Crystal; Space group; Case; Functional; Remark; Result
rutile stannic oxide; P42/mnm; N-Sb pair (N_O–Sb_Sn), lowest-energy structure taken separately for each charge; hybrid DFT (HSE06); "the supercell may bias an open shell's anisotropy; not checked against measurements"; "(+1/0) charge transition level above the VBM at -1.5% hydrostatic volume change 1.758 eV; (+1/0) charge transition level above the VBM at +1.5% hydrostatic volume change 1.775 eV; ε(+1/0) − E_VBM at -2% biaxial (001) strain 1.768 eV; ε(+1/0) − E_VBM at +2% biaxial (001) strain 1.771 eV; defect level E(+1/0) − E_v, uniaxially stressed along [100] to -1% strain 1.770 eV; defect level E(+1/0) − E_v, uniaxially stressed along [100] to +1% strain 1.770 eV"
α-aluminium oxide; -; C-C pair (C_Al–C_O), lowest-energy structure taken separately for each charge; hybrid DFT (HSE06); "the supercell may bias an open shell's anisotropy; not checked against measurements"; "(0/-1) charge transition level above the VBM at -1.5% hydrostatic volume change 3.527 eV; (0/-1) charge transition level above the VBM at +1.5% hydrostatic volume change 3.516 eV; ε(0/-1) − E_VBM at -2% biaxial (001) strain 3.513 eV; ε(0/-1) − E_VBM at +2% biaxial (001) strain 3.330 eV; Fermi level above E_V at which the stable charge state changes between 0 and -1, for the lowest-energy defect orientation at -1% strain under uniaxial stress along [100] 3.532 eV; Fermi level above E_V at which the stable charge state changes between 0 and -1, for the lowest-energy defect orientation at +1% strain under uniaxial stress along [100] 3.498 eV"
hexagonal lanthanum(III) oxide; -; Zr-vacancy pair (Zr_La–V_O), lowest-energy structure taken separately for each charge; hybrid DFT (HSE06); "the supercell may bias an open shell's anisotropy; its two charges lie on unlike sites or axes; not checked against measurements"; "(+2/+1) charge transition level above the VBM at -1.5% hydrostatic volume change 4.194 eV; (+2/+1) charge transition level above the VBM at +1.5% hydrostatic volume change 4.099 eV; ε(+2/+1) − E_VBM at -2% biaxial (001) strain 4.381 eV; Fermi level above E_V at which the stable charge state changes between +2 and +1, for the lowest-energy defect orientation at -1% strain under uniaxial stress along [100] 4.102 eV; Fermi level above E_V at which the stable charge state changes between +2 and +1, for the lowest-energy defect orientation at +1% strain under uniaxial stress along [100] 4.095 eV"
CuAu-I ordered In0.5Ga0.5As; -; Sn-vacancy pair (Sn_In–V_In), atomically ordered alloy, global-minimum geometry for each charge state q; hybrid DFT (HSE06); "the spin is unsure; not checked against measurements"; "(0/-1) charge transition level above the VBM at -1.5% hydrostatic volume change 0.178 eV; (0/-1) charge transition level above the VBM at +1.5% hydrostatic volume change 0.245 eV; ε(0/-1) − E_VBM at -2% biaxial (001) strain 0.131 eV; Fermi level above E_V at which the stable charge state changes between 0 and -1, for the lowest-energy defect orientation at -1% strain under uniaxial stress along [100], indexed on the tetragonal cell 0.128 eV; Fermi level above E_V at which the stable charge state changes between 0 and -1, for the lowest-energy defect orientation at +1% strain under uniaxial stress along [100], indexed on the tetragonal cell 0.186 eV"
baddeleyite-type hafnium dioxide; -; Mg-S pair (Mg_Hf–S_O), lowest-energy structure taken separately for each charge; hybrid DFT (HSE06); "its two charges lie on unlike sites or axes; not checked against measurements"; "(+2/0) charge transition level above the VBM at -1.5% hydrostatic volume change 2.551 eV; (+2/0) charge transition level above the VBM at +1.5% hydrostatic volume change 2.545 eV; ε(+2/0) − E_VBM at -2% biaxial (001) strain 2.588 eV; ε(+2/0) − E_VBM at +2% biaxial (001) strain 2.535 eV; defect level E(+2/0) − E_v, uniaxially stressed along [100] to +1% strain 2.476 eV"
ordered Hf0.5Zr0.5O2; Pc; La-H pair (La_Zr–H_i), atomically ordered alloy, global-minimum geometry for each charge state q; hybrid DFT (HSE06); not checked against measurements; "(0/-2) charge transition level above the VBM at -1.5% hydrostatic volume change 3.877 eV; (0/-2) charge transition level above the VBM at +1.5% hydrostatic volume change 3.858 eV; ε(0/-2) − E_VBM at -2% biaxial (001) strain 3.761 eV; ε(0/-2) − E_VBM at +2% biaxial (001) strain 3.950 eV; defect level E(0/-2) − E_v, uniaxially stressed along [100] to -1% strain 3.833 eV; defect level E(0/-2) − E_v, uniaxially stressed along [100] to +1% strain 3.891 eV"
aluminum arsenide; -; Cr incorporated on the Al sublattice, lowest-energy structure taken separately for each charge; hybrid DFT (HSE06); not checked against measurements; "(+1/0) charge transition level above the VBM at -1.5% hydrostatic volume change 0.351 eV; (+1/0) charge transition level above the VBM at +1.5% hydrostatic volume change 0.339 eV; E_v-referenced +1/0 charge-state transition energy at -2% biaxial strain in the (001) plane, most favourable orientation 0.179 eV; E_v-referenced +1/0 charge-state transition energy at +2% biaxial strain in the (001) plane, most favourable orientation 0.146 eV; Fermi level above E_V at which the stable charge state changes between +1 and 0, for the lowest-energy defect orientation at -1% strain under uniaxial stress along [110] 0.271 eV; Fermi level above E_V at which the stable charge state changes between +1 and 0, for the lowest-energy defect orientation at +1% strain under uniaxial stress along [110] 0.264 eV"
4H-silicon carbide; -; Sc-F pair (Sc_Si–F_i), lowest-energy structure taken separately for each charge; hybrid DFT (HSE06); not checked against measurements; "(0/-2) charge transition level above the VBM at -1.5% hydrostatic volume change 1.591 eV; (0/-2) charge transition level above the VBM at +1.5% hydrostatic volume change 1.628 eV; ε(0/-2) − E_VBM at -2% biaxial (001) strain 1.650 eV; ε(0/-2) − E_VBM at +2% biaxial (001) strain 1.392 eV; Fermi level above E_V at which the stable charge state changes between 0 and -2, for the lowest-energy defect orientation at -1% strain under uniaxial stress along [100] 1.556 eV; Fermi level above E_V at which the stable charge state changes between 0 and -2, for the lowest-energy defect orientation at +1% strain under uniaxial stress along [100] 1.529 eV"
monoclinic gallia; -; Ge-Zn pair (Ge_Ga–Zn_Ga), lowest-energy structure taken separately for each charge; hybrid DFT (HSE06); "the pair may not be bound; the supercell may bias an open shell's anisotropy; not checked against measurements"; "(+2/+1) charge transition level above the VBM at -1.5% hydrostatic volume change 0.278 eV; (+2/+1) charge transition level above the VBM at +1.5% hydrostatic volume change 0.329 eV; ε(+2/+1) − E_VBM at -2% biaxial (001) strain 0.242 eV; ε(+2/+1) − E_VBM at +2% biaxial (001) strain 0.261 eV; defect level E(+2/+1) − E_v, uniaxially stressed along [100] to -1% strain 0.308 eV; defect level E(+2/+1) − E_v, uniaxially stressed along [100] to +1% strain 0.295 eV"
diamond-cubic Ge; Fd-3m; N on Ge's site next to Sn on Ge's site, in its lowest form at each charge; hybrid DFT (HSE06); -; "(0/-1) charge transition level above the VBM at -1.5% hydrostatic volume change 0.483 eV; (0/-1) charge transition level above the VBM at +1.5% hydrostatic volume change 0.441 eV; E_v-referenced 0/-1 charge-state transition energy at +2% biaxial strain in the (001) plane, most favourable orientation 0.186 eV; Fermi level above E_V at which the stable charge state changes between 0 and -1, for the lowest-energy defect orientation at -1% strain under uniaxial stress along [110] 0.337 eV; Fermi level above E_V at which the stable charge state changes between 0 and -1, for the lowest-energy defect orientation at +1% strain under uniaxial stress along [110] 0.332 eV"
BN; F-43m; C on B's site next to O on N's site, in its lowest form at each charge; hybrid DFT (HSE06); not checked against measurements; "(+1/0) charge transition level above the VBM at -1.5% hydrostatic volume change 4.185 eV; (+1/0) charge transition level above the VBM at +1.5% hydrostatic volume change 4.163 eV; E_v-referenced +1/0 charge-state transition energy at -2% biaxial strain in the (001) plane, most favourable orientation 4.080 eV; E_v-referenced +1/0 charge-state transition energy at +2% biaxial strain in the (001) plane, most favourable orientation 3.958 eV; Fermi level above E_V at which the stable charge state changes between +1 and 0, for the lowest-energy defect orientation at -1% strain under uniaxial stress along [110] 4.112 eV; Fermi level above E_V at which the stable charge state changes between +1 and 0, for the lowest-energy defect orientation at +1% strain under uniaxial stress along [110] 4.102 eV"
zinc-blende GaP; F-43m; Ru on Ga's site, in its lowest form at each charge; hybrid DFT (HSE06); "the spin is unsure; not checked against measurements"; "(0/-1) charge transition level above the VBM at -1.5% hydrostatic volume change 1.380 eV; (0/-1) charge transition level above the VBM at +1.5% hydrostatic volume change 1.364 eV; E_v-referenced 0/-1 charge-state transition energy at -2% biaxial strain in the (001) plane, most favourable orientation 1.332 eV; E_v-referenced 0/-1 charge-state transition energy at +2% biaxial strain in the (001) plane, most favourable orientation 1.161 eV; Fermi level above E_V at which the stable charge state changes between 0 and -1, for the lowest-energy defect orientation at -1% strain under uniaxial stress along [110] 1.296 eV; Fermi level above E_V at which the stable charge state changes between 0 and -1, for the lowest-energy defect orientation at +1% strain under uniaxial stress along [110] 1.364 eV"
C-type scandium(III) oxide; -; Zr-vacancy pair (Zr_Sc–V_O), lowest-energy structure taken separately for each charge; hybrid DFT (HSE06); "the supercell may bias an open shell's anisotropy; its two charges lie on unlike sites or axes; not checked against measurements"; "(+1/0) charge transition level above the VBM at -1.5% hydrostatic volume change 4.888 eV; (+1/0) charge transition level above the VBM at +1.5% hydrostatic volume change 4.878 eV; E_v-referenced +1/0 charge-state transition energy at -2% biaxial strain in the (001) plane, most favourable orientation 4.805 eV; E_v-referenced +1/0 charge-state transition energy at +2% biaxial strain in the (001) plane, most favourable orientation 4.790 eV; Fermi level above E_V at which the stable charge state changes between +1 and 0, for the lowest-energy defect orientation at -1% strain under uniaxial stress along [110] 4.863 eV; Fermi level above E_V at which the stable charge state changes between +1 and 0, for the lowest-energy defect orientation at +1% strain under uniaxial stress along [110] 4.853 eV"
β-silicon nitride; -; Si-Si pair (Si_N–Si_N), lowest-energy structure taken separately for each charge; hybrid DFT (HSE06); "its two charges lie on unlike sites or axes; not checked against measurements"; "(0/-2) charge transition level above the VBM at -1.5% hydrostatic volume change 4.803 eV; (0/-2) charge transition level above the VBM at +1.5% hydrostatic volume change 5.052 eV; ε(0/-2) − E_VBM at -2% biaxial (001) strain 4.206 eV; ε(0/-2) − E_VBM at +2% biaxial (001) strain 5.623 eV; Fermi level above E_V at which the stable charge state changes between 0 and -2, for the lowest-energy defect orientation at -1% strain under uniaxial stress along [100] 4.678 eV; Fermi level above E_V at which the stable charge state changes between 0 and -2, for the lowest-energy defect orientation at +1% strain under uniaxial stress along [100] 4.917 eV"
aluminum nitride; -; B-Hf pair (B_Al–Hf_Al), lowest-energy structure taken separately for each charge; hybrid DFT (HSE06); not checked against measurements; "(+1/0) charge transition level above the VBM at -1.5% hydrostatic volume change 4.656 eV; (+1/0) charge transition level above the VBM at +1.5% hydrostatic volume change 4.618 eV; ε(+1/0) − E_VBM at -2% biaxial (001) strain 4.920 eV; ε(+1/0) − E_VBM at +2% biaxial (001) strain 4.362 eV; Fermi level above E_V at which the stable charge state changes between +1 and 0, for the lowest-energy defect orientation at -1% strain under uniaxial stress along [100] 4.676 eV; Fermi level above E_V at which the stable charge state changes between +1 and 0, for the lowest-energy defect orientation at +1% strain under uniaxial stress along [100] 4.572 eV"
gallium(III) arsenide; -; Be-vacancy pair (Be_Ga–V_As), lowest-energy structure taken separately for each charge; hybrid DFT (HSE06); -; "(+2/0) charge transition level above the VBM at -1.5% hydrostatic volume change 0.255 eV; (+2/0) charge transition level above the VBM at +1.5% hydrostatic volume change 0.455 eV; E_v-referenced +2/0 charge-state transition energy at -2% biaxial strain in the (001) plane, most favourable orientation 0.058 eV; E_v-referenced +2/0 charge-state transition energy at +2% biaxial strain in the (001) plane, most favourable orientation 0.342 eV; Fermi level above E_V at which the stable charge state changes between +2 and 0, for the lowest-energy defect orientation at -1% strain under uniaxial stress along [110] 0.216 eV; Fermi level above E_V at which the stable charge state changes between +2 and 0, for the lowest-energy defect orientation at +1% strain under uniaxial stress along [110] 0.345 eV"
C; Fd-3m; Be on C's site next to O on C's site, in its lowest form at each charge; hybrid DFT (HSE06); -; "(-1/-2) charge transition level above the VBM at -1.5% hydrostatic volume change 4.629 eV; (-1/-2) charge transition level above the VBM at +1.5% hydrostatic volume change 4.573 eV; E_v-referenced -1/-2 charge-state transition energy at -2% biaxial strain in the (001) plane, most favourable orientation 4.473 eV; E_v-referenced -1/-2 charge-state transition energy at +2% biaxial strain in the (001) plane, most favourable orientation 4.257 eV; Fermi level above E_V at which the stable charge state changes between -1 and -2, for the lowest-energy defect orientation at -1% strain under uniaxial stress along [110] 4.534 eV; Fermi level above E_V at which the stable charge state changes between -1 and -2, for the lowest-energy defect orientation at +1% strain under uniaxial stress along [110] 4.490 eV"
hafnium orthosilicate; I41/amd; Fe incorporated on the Hf sublattice, lowest-energy structure taken separately for each charge; hybrid DFT (HSE06); "the spin is unsure; the supercell may bias an open shell's anisotropy; not checked against measurements"; "(0/-1) charge transition level above the VBM at -1.5% hydrostatic volume change 0.632 eV; (0/-1) charge transition level above the VBM at +1.5% hydrostatic volume change 0.655 eV; ε(0/-1) − E_VBM at -2% biaxial (001) strain 0.643 eV; ε(0/-1) − E_VBM at +2% biaxial (001) strain 0.642 eV; Fermi level above E_V at which the stable charge state changes between 0 and -1, for the lowest-energy defect orientation at -1% strain under uniaxial stress along [100] 0.654 eV; Fermi level above E_V at which the stable charge state changes between 0 and -1, for the lowest-energy defect orientation at +1% strain under uniaxial stress along [100] 0.655 eV"
monoclinic ZrO2; P21/c; La on Zr's site next to a vacancy of O, in its lowest form at each charge; hybrid DFT (HSE06); "the supercell may bias an open shell's anisotropy; not checked against measurements"; "(+1/0) charge transition level above the VBM at -1.5% hydrostatic volume change 3.956 eV; (+1/0) charge transition level above the VBM at +1.5% hydrostatic volume change 3.979 eV; ε(+1/0) − E_VBM at -2% biaxial (001) strain 4.078 eV; ε(+1/0) − E_VBM at +2% biaxial (001) strain 3.926 eV; defect level E(+1/0) − E_v, uniaxially stressed along [100] to -1% strain 3.993 eV; defect level E(+1/0) − E_v, uniaxially stressed along [100] to +1% strain 3.930 eV"
diamond cubic Si; Fd-3m; N on Si's site next to Se on Si's site, in its lowest form at each charge; hybrid DFT (HSE06); -; "(+1/0) charge transition level above the VBM at -1.5% hydrostatic volume change 1.046 eV; (+1/0) charge transition level above the VBM at +1.5% hydrostatic volume change 1.077 eV; Fermi level above E_V at which the stable charge state changes between +1 and 0, for the lowest-energy defect orientation at -1% strain under uniaxial stress along [110] 0.990 eV; Fermi level above E_V at which the stable charge state changes between +1 and 0, for the lowest-energy defect orientation at +1% strain under uniaxial stress along [110] 1.046 eV"
tetragonal germanium oxide; -; Tc incorporated on the Ge sublattice, lowest-energy structure taken separately for each charge; hybrid DFT (HSE06); "the supercell may bias an open shell's anisotropy; not checked against measurements"; "(+2/+1) charge transition level above the VBM at -1.5% hydrostatic volume change 0.522 eV; (+2/+1) charge transition level above the VBM at +1.5% hydrostatic volume change 0.548 eV; ε(+2/+1) − E_VBM at -2% biaxial (001) strain 0.525 eV; ε(+2/+1) − E_VBM at +2% biaxial (001) strain 0.591 eV; defect level E(+2/+1) − E_v, uniaxially stressed along [100] to -1% strain 0.536 eV; defect level E(+2/+1) − E_v, uniaxially stressed along [100] to +1% strain 0.546 eV"
ZrSiO4; I41/amd; P on Si's site next to P on Si's site, in its lowest form at each charge; hybrid DFT (HSE06); "the pair may not be bound; not checked against measurements"; "(0/-2) charge transition level above the VBM at -1.5% hydrostatic volume change 5.931 eV; (0/-2) charge transition level above the VBM at +1.5% hydrostatic volume change 5.771 eV; ε(0/-2) − E_VBM at -2% biaxial (001) strain 5.888 eV; ε(0/-2) − E_VBM at +2% biaxial (001) strain 5.802 eV; Fermi level above E_V at which the stable charge state changes between 0 and -2, for the lowest-energy defect orientation at -1% strain under uniaxial stress along [100] 5.858 eV; Fermi level above E_V at which the stable charge state changes between 0 and -2, for the lowest-energy defect orientation at +1% strain under uniaxial stress along [100] 5.843 eV"
gallium(III) nitride; -; F-Sn pair (F_N–Sn_Ga), lowest-energy structure taken separately for each charge; hybrid DFT (HSE06); "the pair may not be bound; its two charges lie on unlike sites or axes; not checked against measurements"; "(+3/+1) charge transition level above the VBM at -1.5% hydrostatic volume change 1.233 eV; (+3/+1) charge transition level above the VBM at +1.5% hydrostatic volume change 1.300 eV; ε(+3/+1) − E_VBM at -2% biaxial (001) strain 1.062 eV; ε(+3/+1) − E_VBM at +2% biaxial (001) strain 1.290 eV; Fermi level above E_V at which the stable charge state changes between +3 and +1, for the lowest-energy defect orientation at -1% strain under uniaxial stress along [100] 1.189 eV; Fermi level above E_V at which the stable charge state changes between +3 and +1, for the lowest-energy defect orientation at +1% strain under uniaxial stress along [100] 1.254 eV"